Calculated properties

formula  system  theory  remark  result
Mo((CH3)3CN)Cl adsorbed on Mo(110)  -  rev-vdW-DF2  -  C-N bond length within the adsorbate 1.52 Å; Mo-Cl bond length within the adsorbate 2.41 Å
gas-phase dissociation Ta(O)Me3 → Ta(O)Me2 + CH3  -  PBE0-D3(BJ)//ωB97X-D3(BJ)  not checked against measurements  bond dissociation energy at 0 K 3.43 eV
Nb,N-codoped polar orthorhombic HfO$_{2}$ (Pca2₁) with Nb on 12.5% of cation sites and N on 6.25% of anion sites  stress-free, one quasi-random Hf28Nb4O60N4 cell  HSE06 on r2SCAN+rVV10 geometries  not checked against measurements  calculated band gap (counting any defect levels) 3.89 eV
the gas-phase dissociative electron attachment e⁻ + WO2I → WO2 + I⁻  -  PBE0-D3(BJ)//ωB97X-D3(BJ)  not checked against measurements  thermochemical threshold energy at 0 K 0.56 eV
amorphous In-Zn mixed oxide with a molar In-to-Zn ratio of 1:2  O atom (bonded to 4 In; 2.55 Å from the defect) at an O vacancy holding one H (charge +1; as H on metal; the missing O was bonded to 1 In and 2 Zn; nearest metals Zn at 1.9 Å, In at 2.0 Å, Zn at 2.0 Å, In at 3.2 Å and Zn at 3.3 Å)  LAK on r2SCAN geometries  such values missed their lab check; a learned potential made the glass  quadrupole coupling C_Q of ¹⁷O 3.44 MHz
dissociative electron capture by gaseous NbBr$_{4}$ to give NbBr$_{3}$⁻ and atomic bromine  -  r2SCAN-D4//ωB97X-D3(BJ)  not checked against measurements  thermochemical threshold energy at 0 K 1.46 eV
perovskite compound LaScO$_{3}$  (110) film at -2% biaxial strain, space group Pnma, pseudocubic axes a ≤ b  LDA  the same calculation in r2SCAN+rVV10 missed its lab check; r2SCAN+rVV10 missed a lab check of how strain shifts anatase's soft mode  soft-mode frequency along a 176 cm-1; soft-mode frequency along b 176 cm-1; soft-mode frequency along c 158 cm-1; soft-mode share of the ionic permittivity along a 0.28; soft-mode share of the ionic permittivity along b 0.28; soft-mode share of the ionic permittivity along c 0.56
amorphous HfO$_{2}$ surface with an OH density of 6.7 nm⁻²  MoO2Cl2 adsorbed on a full inhibitor layer of acetylacetone (enol) (bound by Hacac + OH* → C5H7O2* + H2O; 3.3 per nm²), 1.19 nm² cell  r2SCAN+rVV10  one patch of a glass that a learned potential made  shortest distance from the molecule's O to the surface's H 2.02 Å; height of the precursor's Mo above the undisturbed layer's top heavy atom 0.6 Å; net Bader charge of the adsorbed molecule -0.07 e